First-principles data

Crystal  Space group  System  Method  Remark  Result
Cu₈Li₅Zn  C2/m  -  PET-MAD-S 1.6 (machine-learned potential)  -  bulk elastic modulus 78 GPa
CuO₅Ti₂  C2/c  neutral vacancy on the oxygen sublattice (3-fold site), calculated in a cell of 32 atoms  DFT-HSE06  -  M_tot per cell 0.000 μ_B; largest atomic spin magnetic moment 0.757 μ_B
Ag₂Si₄Y₃  C2/m  neutral vacancy on the silver sublattice, 27-atom host supercell, chemical potentials taken from the elemental phases  DFT-r2SCAN  -  defect formation energy 0.79 eV
MnNb₂Si₂  P4/mbm  -  DFT-PBEsol  not the ground state  C13 158.5 GPa; C33 299.9 GPa; C44 160.7 GPa; largest atomic spin magnetic moment 2.294 μ_B; polycrystalline Poisson's ratio ν (Hill average) 0.245; longitudinal acoustic velocity (polycrystalline average) 7.129 km s⁻¹
Ca₂GeO₄  Fddd  antimony at the germanium position, 1/6 substitution  GW (G0W0 from HSE06)  -  computed widest DOS gap near the Fermi level EF 3.200 eV; computed E_gap (HOMO-LUMO) 2.196 eV
AgMgPdZr  F4̄3m  neutral silver antisite on the zirconium site, calculated in a cell of 32 atoms  DFT-HSE06  -  electronic DOS in a window of about ±0.4 eV centered on the Fermi energy 0.524 states/eV per atom
AlCrMn₂  P4/mmm  -  DFT (LDA)  doubtful: it includes the strain energy of another functional's geometry  formation energy from the elements 0.43 eV/atom
CuIn₂Ni₂  P3m1  (112̄0) surface plane, film 8.4 angstroms in thickness  DFT (LDA)  -  E_vac − EF 4.64 eV